Simulation summary

We ran optB88-vdW on ScSb$_{2}$Se$_{2}$S$_{2}$Br (#12) (remark: doubtful: it includes the strain energy of another functional's geometry) and found that its energy of mixing from ScSb2S4Br and ScSb2Se4Br in the C2/m structure is -15.31 meV/atom.